First-principles data

HSE06 run on Ag₂BePbSeTe₃ in P1, triclinic finished: atomic volume = 29.5 Å³/atom
LDA run on HfIrLiSn in F-43m, cubic finished: softest optical mode frequency at q = 0 (negative if unstable) = 156.4 cm-1
r²SCAN run on TiNbGeC in P63mc finished: electrical resistivity at 300 K = 27.0 μΩ·cm
HSE06 run on Au₂Cu₄Pt in I4/mmm, tetragonal finished: N(E) within ~0.2 eV of E_F = 0.226 states/eV per atom
SevenNet-0 (machine-learned potential) run on BCuPt₂ in P-3m1, trigonal (remark: doubtful: it relaxed to a cell whose proportions differ from the given one's by over 8%) finished: atomic volume = 13.4 Å³/atom
PBEsol run on VCo3S4 in P-43m (remark: without LO-TO splitting) finished: highest optical phonon frequency at Γ = 474 cm-1
WC run on MgPt₂Ti₂ in Immm, orthorhombic finished: N(E) within ~0.2 eV of E_F = 0.910 states/eV per atom, spin polarization near the Fermi level = 34.32 %, largest atomic spin magnetic moment = 0.336 Bohr magnetons
optB88-vdW run on YZr3Al8 in R3m finished: atomic volume = 18.6 Å³/atom